Calculated properties

## amorphous HfO2 with 6.7 OH per nm², reaction C3H7Cl2Si* + H2O → C3H8Cl2OSi + H* at a full inhibitor layer of trichloro(propyl)silane (bound by Si(nPr)Cl3 + H* → SiC3H7Cl2* + HCl; 2.5 per nm²), 1.19 nm² cell
optB88-vdW//r²SCAN+rVV10 results
remark: r2SCAN+rVV10 missed its lab check on layers' densities and losses; a higher saddle may lie on the way; a lower path may exist; one patch of a glass that a learned potential made; other bonds change too
activation barrier (from the adsorbed state): 1.56 eV
transition-state energy (relative to the separated reactants): 0.85 eV

## a-SiO2 with OH:Si = 1:6 (Si36O75H6 cell), reaction Si-O + HCl → Si-Cl + H-O of one molecule with one Si-O bond, at one 1.6 Å bond picked as typical, with the attacked Si bonded to 4 O, and the leaving O to 2 Si at an angle of 150° to the bond
r²SCAN+rVV10 results
remark: the glass is a bond-switching model
zero-point correction to the energy of the molecule beside the bond before it reacts (relative to the free gas and the empty glass): 0.05 eV
zero-point correction to the transition-state energy (relative to the free gas and the empty glass): 0.11 eV
zero-point correction to the reaction energy (from the free gas and the empty glass): 0.13 eV